Computed values

- c-In2O3, Zn substituting for In, charge 0, spin 1/2, on the In site with 6 O at a mean 2.19 Å, about C2 symmetry, nucleus: In with 6 O at 2.12 to 2.24 Å, 4.93 Å from the atom with the most spin, mean of 2 alike: HSE06 (remark: a lower, rearranged state exists; the isotropic part lacks core polarization) A_iso(¹¹⁵In) -15.8 MHz, ¹¹⁵In dipolar hyperfine coupling T (A∥ = A_iso + 2T) 0.55 MHz
- ZnGaInO4 [P2/m], Li-N pair (Li_Zn–N_O), Ga and Zn ordered in rows, charge +3, spin 1/2, on the O site with 2 Ga and 2 Zn at a mean 1.99 Å, about C1 symmetry, nucleus: In with 6 O at 2.08 to 2.24 Å, 3.05 Å from the atom with the most spin: PBEsol on HSE06 geometries (remark: the isotropic part lacks core polarization) A_iso(¹¹⁵In) 61.1 MHz, ¹¹⁵In dipolar hyperfine coupling T (A∥ = A_iso + 2T) 4.66 MHz